Compound	Case	Theory	Remark	Log10 of the backward rate constant in s⁻¹ (300 °C, per site at unit coverages)
bond-breaking step MoO2Cl2* → MoOCl2* + O* on oxygen-precovered molybdenum (110), 6.2 O nm⁻²	1.12 nm² of surface per periodic cell	harmonic transition-state theory on RPBE//rev-vdW-DF2	the layer rearranges into a higher form than its reference, and a lower one may exist; an adsorbed state may be short-lived	8.4